DFT results

glassy Ga2O3, Ga atom (bonded to 4 O; 3.82 Å from the defect) at an O vacancy (charge 0; the missing O was bonded to 4 Ga; nearest metals Ga at 1.4 Å, Ga at 2.0 Å, Ga at 2.1 Å, Ga at 2.2 Å and Ga at 3.4 Å) by r²SCAN (remark: not checked against measurements; a learned potential made the glass; with the core hole its sign may differ) -> Ga 1s XPS binding energy shift (initial-state approximation) referenced to the mean of all Ga sites in the defect-free film -0.41 eV, initial-state Ga 1s core-level binding energy shift relative to the same atom in the defect-free structure -0.13 eV
amorphous InGaZnO4 (cooled at 3 K/ps), Ga atom (bonded to 4 O; 1.83 Å from the defect) at an O vacancy holding one H (charge +1; as H on metal; the missing O was bonded to 2 Ga and 1 Zn; nearest metals Ga at 1.8 Å, Ga at 2.0 Å, Zn at 2.7 Å, Zn at 2.9 Å and Zn at 3.2 Å) by r²SCAN (remark: not checked against measurements; a learned potential made the glass; without the cell's charged background, about 0.2 eV higher per unit of positive charge; with the core hole its sign may differ) -> Ga 1s XPS binding energy shift (initial-state approximation) referenced to the mean of all Ga sites in the defect-free film 0.34 eV, initial-state Ga 1s core-level binding energy shift relative to the same atom in the defect-free structure 0.41 eV